DFT results

Within r2SCAN+rVV10, CsPt2Se3 (R-3m) (at 600 K) is found to have a lattice thermal conductivity of 1.2 W/mK, a k$_{L}$ (no isotope scattering) of 1.2 W/mK, a κ$_{L}$ at 100 nm grain size of 1.0 W/mK, a phonon thermal diffusivity D$_{ph}$ of 0.84 mm²/s, an isochoric heat capacity per unit volume of 1.47 MJ/(m³ K) and a mode-heat-capacity-weighted average anharmonic linewidth as a percentage of frequency of 2.0.

Within r2SCAN+rVV10, Au$_{2}$O(SeO$_{3}$)$_{2}$ (Pba2) is found to have a frequency of the highest phonon mode of 811 cm⁻¹, a highest zone-center longitudinal optical phonon frequency of 811 cm⁻¹, an average phonon frequency of 365 cm⁻¹, a Debye temperature θ$_{D}$ from the average phonon frequency of 701 K, a max. phononic bandgap width of 102 cm⁻¹ and a zero-point energy (ZPE) of 67.9 meV/atom.

Cs$_{3}$Mo$_{2}$Br$_{9}$ (P6$_{3}$/mmc) was studied in r2SCAN+U+rVV10, where its mean on-site interatomic force constant (IFC) for Cs equals 23 N/m, its mean on-site interatomic force constant (IFC) for Mo equals 209 N/m and its mean on-site interatomic force constant (IFC) for Br equals 68 N/m.

V$_{3}$CP (Cmcm) was studied in r²SCAN, where its minimum V–C interatomic distance equals 1.97 Å and its minimum V–P interatomic distance equals 2.34 Å.